Simulation summary

ordered Zn0.8Hg0.2S (I-4m2, tetragonal) by MACE-MPA-0 (machine-learned potential) → Hill shear modulus 26.98 GPa, aggregate Young's modulus Y (VRH) 71.20 GPa, elastic constant C11 110.5 GPa, elastic constant C12 28.77 GPa, elastic constant C13 56.02 GPa, elastic constant C33 89.50 GPa
TlBr (Fm-3m, cubic), using the TlI cell parameters by DFT (PBEsol) → Hill shear modulus 5.53 GPa, aggregate Young's modulus Y (VRH) 13.81 GPa, elastic constant C11 18.70 GPa, elastic constant C12 4.44 GPa, elastic constant C44 4.66 GPa [measured: unstrained TlBr (Pm-3m): shear modulus 8.9 GPa, Young's modulus 23 GPa]